Calculated properties

When an In atom (bonded to 6 O at 2.08 to 2.26 Å) in low-density amorphous InGaZnO4 (5.24 g/cm³) (non-defective cell, melt-quench realization 6) is calculated with HSE06 on r²SCAN geometries (remark: such values missed their lab check, which had only other elements; a learned potential made the glass), the ¹¹⁵In quadrupolar coupling constant C_Q is -219 MHz.
We ran r2SCAN on an In atom (bonded to 6 O; to 5 O without the defect; 3.84 Å from the defect) at interstitial H (charge -1; as H on metal; nearest metals Ga at 1.5 Å, In at 2.3 Å, In at 2.9 Å, In at 3.1 Å and In at 3.3 Å) in amorphous 2:1:1 indium-gallium-zinc oxide (remark: such values missed their lab check, which had only other elements; a learned potential made the glass; usually not the lowest form at this charge; includes a lasting rearrangement of the glass) and found that its ¹¹⁵In quadrupolar coupling constant C_Q is -162 MHz and its quadrupolar asymmetry parameter ηQ is 0.34.
We ran LAK on r²SCAN geometries on an In atom (with a share of the trapped electrons; neighbours O at 2.24, 2.24, 2.26, 2.32 and 2.41 Å; nearest metal In at 3.04 Å; 1.75 Å from the defect) at an O vacancy (charge 0; the missing O was bonded to 3 In; nearest metals In at 1.5 Å, In at 1.8 Å, In at 3.0 Å, In at 3.6 Å and In at 3.7 Å) in In2O3 in the amorphous phase (remark: such values missed their lab check, which had only other elements; a learned potential made the glass) and found that its ¹¹⁵In quadrupolar coupling constant C_Q is 195 MHz and its quadrupolar asymmetry parameter ηQ is 0.72.
When an In atom (bonded to 6 O; 2.81 Å from the defect) at interstitial H (charge +1; as a hydroxyl; nearest metals Ga at 2.6 Å, In at 2.6 Å, Ga at 2.7 Å, In at 2.8 Å and In at 3.0 Å) in amorphous 2:3:1 indium-gallium-zinc oxide is calculated with LAK on r²SCAN geometries (remark: such values missed their lab check, which had only other elements; a learned potential made the glass), the ¹¹⁵In quadrupolar coupling constant C_Q is 343 MHz.
When an In atom (neighbours O at 2.07, 2.08, 2.25 and 2.26 Å; H at 1.71 Å; nearest metal Zn at 2.96 Å; 1.71 Å from the defect) at an O vacancy holding two H (charge 0; as two H on metals; the missing O was bonded to 2 In and 2 Zn; nearest metals Zn at 2.1 Å, Zn at 2.2 Å, In at 2.2 Å, In at 2.5 Å and Zn at 3.5 Å) in amorphous In-Ga-Zn oxide (In:Ga:Zn = 1:1:2) is calculated with r2SCAN (remark: such values missed their lab check, which had only other elements; a learned potential made the glass; the sign means little, as η is near 1), the ¹¹⁵In quadrupolar coupling constant C_Q is 278 MHz and the quadrupolar asymmetry parameter ηQ is 0.98.